clean Co(0001), Ta atom (in Cl4Ta; bonded to 4 Cl, and to 2 Co of the surface) of the adsorbed product of the step TaCl5 → TaCl4* + Cl*, coverage 1.19 per nm² by r²SCAN+rVV10 (remark: the product may have lower forms) → d_min(Ta–Cl) 2.38 angstrom, Ta-Cl bond length (max) 2.45 angstrom, closest Ta–Co contact distance to the surface 2.21 angstrom, d_max(Ta–Co) to the surface 3.08 angstrom, height above the topmost non-hydrogen atom of the adsorbate-free surface 2.0 angstrom
hydroxylated α-Al2O3(0001), with 15.3 bridging OH per nm², Ta atom (in Cl3Ta; bonded to 3 Cl, and to 3 O of the surface) of the adsorbed product of the step O-H* + O-TaCl4* → (O)2TaCl3* + HCl (earlier: TaCl5 binds at O-H and loses Cl as HCl), coverage 0.73 per nm² by r²SCAN+rVV10 (remark: the product may have lower forms) → d_min(Ta–Cl) 2.30 angstrom, Ta-Cl bond length (max) 2.41 angstrom, closest Ta–O contact distance to the surface 1.88 angstrom, d_max(Ta–O) to the surface 2.21 angstrom, height above the topmost non-hydrogen atom of the adsorbate-free surface 1.4 angstrom